Simulation summary

Formula	Symmetry	Case	Theory	Remark	Result
clean p(2×2)-reconstructed Ge(100) surface with asymmetric dimers	-	reaction GeCl4 → GeCl3* + Cl*, A = 1.28 nm², P = 10 Pa	transition-state theory on optB88-vdW//r²SCAN+rVV10	r2SCAN+rVV10 missed its lab check on sticking probabilities; a lower path may exist	base-10 logarithm of the per-site net rate in s⁻¹ at 150 °C, assuming no competing reactions 3.3; base-10 logarithm of the per-site net rate in s⁻¹ at 250 °C, assuming no competing reactions 2.8; base-10 logarithm of the per-site net rate in s⁻¹ at 350 °C, assuming no competing reactions 2.4; base-10 logarithm of the per-site net rate in s⁻¹ at 450 °C, assuming no competing reactions 2.2
oxygen vacancy near the Al2O3/GaN(0001) interface	-	2.7 Å from the Ga-face GaN (0001) interface (interface 1) into the amorphous Al2O3, bonded to 3 Al, E_F at the GaN VBM, O2-molecule reservoir	HSE06	one site in one model; the carrier is trapped on other atoms nearby; not converged with the cell's size; not checked against measurements	defect formation energy in charge state +1 3.43 eV
gas-phase dissociation GaMe2Cl → GaMe2 + Cl	-	-	ωB97M-V//ωB97X-D3(BJ)	not checked against measurements	bond cleavage energy at 0 K 4.72 eV
clean (101) facet of anatase-phase TiO2	-	ordered monolayer of the thiol C12H23F3S (R-SH → RS* + H*, R = 12,12,12-trifluorododecyl, H* on a surface anion)	r²SCAN+rVV10 on rev-vdW-DF2 geometries	this kind of calculation missed its lab check; at one density or more, protons moved, so the layer isn't quite the equation's product	molecular areal density of lowest energy per molecule (candidates 2.58, 3.45 and 3.88) 2.58 molecules/nm²
one Ne atom on free-standing pristine hexagonal bilayer SiO2	-	in its physisorption well	r²SCAN+rVV10	-	perpendicular distance to the sheet mid-plane 3.81 Å; q_Bader(Ne) -0.01 e; minimum Ne(guest)–O(sheet) distance 3.09 Å; maximum displacement of the membrane atoms 0.01 Å; net spin moment 0.00 μ_B
reaction SiF3(OCH2CF3)(g) → SiF3(g) + OCH2CF3(g)	-	-	B2GP-PLYP-D3(BJ)//ωB97X-D3(BJ)	not checked against measurements	bond cleavage energy at 0 K 5.37 eV
single Ag adatom at a square-microfacet (A-type) step on the Co(0001) surface	-	-	transition-state theory on RPBE	the same calculation in r2SCAN+rVV10 missed its lab check on barriers; the prefactor is assumed, and may be tenfold off	single-path rate of adatom descent at the step via atomic exchange at 25 °C 0.22 s⁻¹; single-path rate of adatom descent at the step via atomic exchange at 100 °C 75 s⁻¹; single-path rate of adatom descent at the step via atomic exchange at 250 °C 57000 s⁻¹; single-path rate of adatom descent at the step via atomic exchange at 400 °C 2.2e+06 s⁻¹
Rh	#225	migration of a substitutional Mo impurity atom into a neighboring V_Rh, 2.69 Å hop along (0, 0.5, 0.5) in fractional coordinates	RPBE + a wind-force scattering model	the same calculation in r2SCAN missed its lab check; its sign is often wrong in transition metals	wind effective charge–resistivity product K for current along the hop direction (negative if the atom is pushed with the electrons) 143 μΩ cm
amorphous multicomponent oxide with In, Ga and Zn cations in a mole ratio of 1:1:2	-	Zn atom (bonded to 4 O at 1.91 to 2.02 Å), non-defective cell, melt-quench realization 5	HSE06 on r²SCAN geometries	such values missed their lab check; a learned potential made the glass	⁶⁷Zn quadrupole coupling constant (C_Q) 17.4 MHz
reaction of CoH(PF3)4(g) with AlH(CH3)2(g) to give CoAl(s), 4 PF3(g) and 2 CH4(g)	-	-	ωB97M-V with measured sublimation enthalpies and rev-vdW-DF2's formation energy of the solid	this method missed its lab check	change in enthalpy on reaction, ΔH, at 298 K -1.92 eV
gas-phase dissociative ionization e⁻ + MoCpCl2 → MoCl2⁺ + Cp + 2 e⁻	-	-	B2GP-PLYP-D3(BJ)//ωB97X-D3(BJ)	not checked against measurements	minimum energy thermochemically required for the reaction at 0 K 12.52 eV
wurtzite ZnO	P63mc	N on O's site next to interstitial Zn, charge +2, spin 1/2, about C1 symmetry, nucleus: Zn with 3 O at 1.88 to 2.04 Å, 1 N at 2.04 Å and 1 Zn at 2.51 Å, 2.04 Å from the atom with the most spin	PBEsol on HSE06 geometries	-	C_Q(⁶⁷Zn) -25.3 MHz; ∫(ρ↑ − ρ↓) dV over the atom's Voronoi cell 0.015 electrons